Computed values

Task: estimate the r²SCAN result for Cu6TaO8 (space group I422, tetragonal).
Answer: largest local moment 0.46 μ_B, magnetization 0.00 T, magnitude of the spin polarisation P at the Fermi energy 0.00 % and lowest energy among non-FM spin configurations, referenced to FM -35 meV per magnetic atom

Q: What does HSE06 with spin-orbit coupling where it matters, at 300 K give for Tl2Cu2SnTe4 (space group Fmm2)?
A: The hole density-of-states effective mass (HSE06) is 0.91 m_0.

Task: estimate the r2SCAN+U result for Li2Ni3Si3O10 (space group C2/c, monoclinic).
Answer: bulk modulus K 110 GPa

Task: estimate the optB86b-vdW result for beta-ZrNBr.
Answer: mass density 5.47 g/cc and energy above the lowest-energy combination of other phases -177 meV/atom

Q: What does r²SCAN give for Nb5Si4 (space group P4_12_12, tetragonal)?
A: The mass density is 6.74 g/cc, the energy above the lowest-energy combination of other phases is 44 meV/atom, the atomization energy per atom is 6.29 eV per atom and the total density of states (TDOS) at EF is 0.58 per eV per atom.

Q: What does r2SCAN+rVV10 give for GeBr2F2 (space group C2/c)?
A: The shear modulus is 5 GPa and the Young's modulus E is 13 GPa.

Task: estimate the r2SCAN+rVV10 result for Ta2NiSe7 (space group C2/m, monoclinic).
Answer: formation energy per atom -0.70 eV per atom

Task: estimate the r²SCAN result for Fe5Ni4 (space group I4/mmm).
Answer: largest local moment 2.95 μ_B, magnetization 1.94 T, magnitude of the spin polarisation P at the Fermi energy 59 % and lowest energy among non-FM spin configurations, referenced to FM 34 meV per magnetic atom